Formula & Space group & Theory & Result \\
\hline
Ca2GdOsO6 & No. 12 & HSE06 hybrid DFT & computed Eg (direct) 2.47 eV \\
C13H13NO3 & No. 2 & r2SCAN+rVV10 & computed Eg (direct) 2.98 eV \\
C9H9Br3 & No. 2 & HSE06 hybrid DFT & computed Eg (direct) 4.37 eV; computed band gap with SOC 4.26 eV \\
CrTiV2O10 & No. 115 & HSE06 hybrid DFT & computed Eg (direct) 2.57 eV; computed band gap with SOC 2.56 eV \\
Li2Fe2O(PO4)2F & No. 1 & HSE06 hybrid DFT & computed Eg (direct) 1.84 eV \\
NaAg2Br2Cl & Cmc21 & HSE06 hybrid DFT & computed Eg (direct) 3.28 eV; computed band gap with SOC 3.24 eV \\
Cs2PtF5 & No. 123 & HSE06 hybrid DFT & computed Eg (direct) 2.63 eV \\
C14H8Cl2N2O4 & P-1 & HSE06 hybrid DFT & computed Eg (direct) 2.24 eV; computed band gap with SOC 2.20 eV \\
La2MoO5 & P4/m & HSE06 hybrid DFT & computed Eg (direct) 1.37 eV \\
LiVN2 & No. 122 & r2SCAN meta-GGA & computed Eg (direct) 2.01 eV \\
Sr3Cr2O8 & No. 2 & HSE06 hybrid DFT & computed Eg (direct) 2.30 eV \\
KNaPbS2 & No. 12 & HSE06 hybrid DFT & computed Eg (direct) 2.50 eV; computed band gap with SOC 2.16 eV; computed direct gap Eg,dir with spin-orbit coupling included 2.33 eV \\
FrK2Ag3Sb2 & No. 166 & r2SCAN+rVV10 & computed Eg (direct) 1.27 eV; computed band gap with SOC 1.12 eV; computed direct gap Eg,dir with spin-orbit coupling included 1.12 eV \\
Rb3SrCu2Cl9 & No. 164 & HSE06 hybrid DFT & computed Eg (direct) 1.39 eV \\
Ni3Ge2O5(OH)4 & P31m & r2SCAN+U+rVV10 & computed Eg (direct) 1.98 eV \\
Rb2TcIBr5 & No. 107 & r2SCAN+rVV10 & computed Eg (direct) 1.53 eV; computed band gap with SOC 1.33 eV \\